Si0.5Ge0.5(100)-(2×1), with one H on each dimer atom, Cl atom (in ClOS; bonded to S) of reacted SOCl2 (split into ClOS (on Si) and Cl (on Ge)), coverage 0.82 per nm² by r2SCAN on r2SCAN+rVV10 geometries (remark: one random arrangement of the alloy; other products may be lower) -> Bader atomic charge q(Cl) in the electronic ground state -0.29 e
NH$_3$ on F-precovered Mo(110) (7.1 F/nm²), cell cross-section 1.12 nm^2 by RPBE//rev-vdW-DF2 (remark: the same calculation in rev-vdW-DF2 missed its lab check on clean surfaces) -> chemisorption or physisorption energy (negative if bound) -0.52 eV, change in adsorption energy relative to the clean surface (positive = weaker binding) 0.14 eV
fluorinated hexagonal La2O3(0001), with 15.0 F per nm², band of the skeletal bend at La bonded to five F and three O (mixed with the antisymmetric La-F stretch of F bonded to three La; skeletal bend at La bonded to six F and two O; the lower in wavenumber of 2 such; one mode per cell), 1.2 nm² cell by DFT (PBEsol) (remark: not checked against measurements; one of several forms of this termination; rough, from few k-points) -> total in-plane IR intensity per cell (both components added) 3.1 km/mol
cubic Y$_2$O$_3$ (space group Ia$\bar{3}$), H interstitial defect, charge +1, C1 symmetry, local vibrational mode: the 2nd highest of 3, a bend or wag of H across its bond to O by RPBE at r2SCAN's lattice -> ω$_{harm}$ 1011 cm⁻¹
isolated K⁰–Nb⁰ atom pair, lowest state found, positive when the dipole vector (− to +) points toward Nb by scalar-relativistic r2SCAN -> μ(R = 0.25 Å) 1.94 D, μ(R = 0.3 Å) 0.49 D, μ(R = 0.35 Å) 0.42 D, μ(R = 0.4 Å) 1.15 D, μ(R = 0.45 Å) 0.78 D, μ(R = 0.5 Å) 0.62 D
(111) intrinsic stacking fault in a zinc-blende GaAs$_{0.75}$P$_{0.25}$ random alloy, in the absence of segregation by r2SCAN meta-GGA (remark: this method missed its lab check) -> planar fault energy 49.3 mJ/m²
reaction cyclo[CCCHCHCHCH]* → CHCHCHCHCC* on Si-terminated tetragonal WSi2(112) by rev-vdW-DF2 (remark: this method missed its lab check; the surface itself rearranges) -> reaction barrier measured from the adsorbed reactant 1.61 eV
pristine anatase TiO$_2$(101), ordered monolayer of the thiol C6H6S (R-SH → RS* + H*, R = phenyl, H* on a surface anion), molecules packed at 2.58 per nm², 1 to a cell by BEEF-vdW on rev-vdW-DF2 geometries (remark: this kind of calculation missed its lab check; such changes were mostly too negative; protons moved, so the layer isn't quite the equation's product) -> coating-induced work function change Δφ from the vacuum level shift under flat-band conditions -1.08 eV
amorphous InGaZnO4 (cooled at 3 K/ps), In atom (bonded to 6 O at 2.13 to 2.36 Å), defect-free, quenched sample 4 by r2SCAN meta-GGA (remark: such values missed their lab check, which had only other elements; a learned potential made the glass) -> nuclear quadrupole interaction constant C_Q(¹¹⁵In) 246 MHz, quadrupole asymmetry parameter η 0.08
gas-phase reaction Ru(EtCp)(dmpd) + C6H5OH → Ru(OC6H5)(dmpd) + EtCpH, second reactant: a molecular model of a phenolic hydroxyl; surface modeled: an oxidised carbon mask, or a resist; EtCpH: 1-ethylcyclopentadiene, dmpd: 2,4-dimethylpentadienyl by PBE0-D3(BJ)//ωB97X-D3(BJ) (remark: not checked against measurements; the saddle lies below the separated products) -> activation enthalpy at 298 K relative to the separated reactants on the singlet surface 141.0 kJ mol⁻¹
gas-phase reaction TaF5(SMe2) → TaF5 + Me2S by CCSD(T)//PBE0-D3(BJ) (remark: not checked against measurements) -> reaction enthalpy for bond cleavage at 298 K 97.6 kJ mol⁻¹
surface-fluorinated wurtzite ZnO(10$\bar{1}$0), θ(F) = 11.9 nm⁻², reaction Zn(THF)* + 2 F* → Zn vacancy + ZnF2(THF)(g) at a top Zn atom (originally bonded to 4 F and 1 O), 1.34 nm^2 surface supercell by rev-vdW-DF2//r2SCAN+rVV10 (remark: not checked against measurements; the surface is metastable, as it has a lower form) -> ΔE$_{des}$ of the etch product 2.33 eV
amorphous Ga2O3, Ga atom (neighbours O at 1.87, 1.89, 1.89 and 2.01 Å; nearest metal Ga at 2.86 Å; 1.73 Å from the defect) at an O vacancy (charge +1; the missing O was bonded to 3 Ga; nearest metals Ga at 1.7 Å, Ga at 1.9 Å, Ga at 2.4 Å, Ga at 3.3 Å and Ga at 3.6 Å) by LAK on r2SCAN geometries (remark: a learned potential made the glass; this form is never the stable one in HSE06) -> s-channel spin population in the atom's projector augmented-wave sphere 0.048 electrons, p-orbital spin population in the atom's PAW sphere 0.051 electrons, d contribution to the atomic spin moment inside the PAW sphere 0.014 electrons
the reaction Cu(CF3C(O)CC(CF3)O)(hfac)* → Cu(hfac)* + CF3C(O)CC(CF3)O* on Cu(111), hfac: hexafluoroacetylacetonate by harmonic transition-state theory on optB88-vdW//rev-vdW-DF2 (remark: the same calculation in rev-vdW-DF2 missed its lab check on barriers; the saddle has no imaginary mode on a rigid slab) -> lg(k$_{fwd}$/s⁻¹) at 200 °C 10.7, lg(k$_{fwd}$/s⁻¹) at 300 °C 10.9, lg(k$_{fwd}$/s⁻¹) at 400 °C 11.1, log10 of the backward rate constant in site⁻¹ s⁻¹ at 300 °C and unit coverages 12.4
SiI$_2$OC(CH$_3$)(CHC(CH$_3$)(O))(ads) → acac(ads) + SiI$_2$(ads) on NiSi(111) (Ni/Si-terminated), acac: acetylacetonate by RPBE//rev-vdW-DF2 -> reaction barrier measured from the adsorbed reactant 0.81 eV
interstitial H in amorphous In-Ga-Zn oxide (In:Ga:Zn = 1:2:1), mean over samples by HISS + transition-state theory with r2SCAN prefactors (remark: a learned potential made the glass; the activation energy is too high, to judge by measurements) -> log₁₀ D$_q$ (cm² s⁻¹), q = +1, at 100 °C -19.4, log₁₀ D$_q$ (cm² s⁻¹), q = +1, at 200 °C -15.6, log₁₀ D$_q$ (cm² s⁻¹), q = +1, at 300 °C -13.1, log₁₀ D$_q$ (cm² s⁻¹), q = +1, at 400 °C -11.4
gaseous AcOtBu, name: tert-butyl acetate by ωB97M-V//ωB97X-D3(BJ) -> ΔE for cation relaxation from the neutral equilibrium structure -0.34 eV
amorphous In-Ga-Zn oxide (In:Ga:Zn = 3:1:1), O atom (bonded to 1 In, 2 Ga and 1 Zn; 3.69 Å from the defect) at interstitial H (charge +1; as a hydroxyl; nearest metals Ga at 2.6 Å, In at 2.6 Å, In at 2.6 Å, In at 3.0 Å and Zn at 3.2 Å) by HSE06 on r2SCAN geometries (remark: such values missed their lab check; a learned potential made the glass) -> nuclear quadrupole coupling constant C_Q of ¹⁷O -2.83 MHz
densified glassy SiO$_2$, reaction Si-O + H2O → Si-OH + H-O of one molecule with one Si-O bond, a single typical 1.62 Å bond between the attacked Si (bound to 4 O) and the leaving O (bound to 2 Si, bond angle 137°) by PBE0-D3(BJ) on r2SCAN+rVV10 geometries (remark: barely checked against measurements; the glass is a bond-switching model; probably about 0.2 eV too low, to judge by coupled cluster on molecules; the attacked bond doesn't fully break) -> E$_{TS}$ (vs. free gas + empty glass) 1.68 eV
gaseous BH2I, name: iodoborane by ωB97X-D3(BJ) -> charge on the B atom from Hirshfeld population analysis (HPA) 0.12 e, Hirshfeld charge on each H atom -0.05 e, charge on the I atom from Hirshfeld population analysis (HPA) -0.02 e
AlAs, antisite Al on the As sublattice, ground-state structure at each charge state q by r2SCAN meta-GGA (remark: not checked against measurements) -> lowest eigenvalue of the elastic dipole tensor in charge state 0 (positive for lattice expansion) 3.0 eV, intermediate eigenvalue of the elastic dipole tensor in charge state 0 (positive for lattice expansion) 3.0 eV, elastic dipole tensor, max. principal value (q = 0, > 0 for expansion) 7.7 eV
amorphous GaZnO_x (Ga/Zn = 2/1), Ga atom (bonded to 5 O at 1.87 to 2.02 Å), quenched structure 2, no defects by r2SCAN with semicore states (remark: such values missed their lab check; a learned potential made the glass) -> ⁷¹Ga NMR quadrupolar coupling parameter C_Q -10.8 MHz
baddeleyite-type HfO$_2$, Si replacing Hf adjacent to a N interstitial defect, ground-state structure at each charge state q by DD-r2SCAN (remark: the supercell may bias an open shell's anisotropy; not checked against measurements) -> minimum eigenvalue of the elastic dipole tensor P(q = +2), electron chemical potential at the VBM (positive for a defect that expands the host) -3.7 eV, middle eigenvalue of the elastic dipole tensor, charge state +2, E$_F$ at the valence band maximum (positive for lattice expansion) 9.0 eV, elastic dipole tensor, max. principal value (q = +2, E$_F$ at VBM, > 0 for expansion) 19.5 eV
gas-phase dissociative electron attachment e⁻ + RuCpH(CO)2 → RuCpH(CO)⁻ + CO by B2GP-PLYP-D3(BJ)//ωB97X-D3(BJ) (remark: not checked against measurements) -> 0 K thermochemical threshold energy 1.13 eV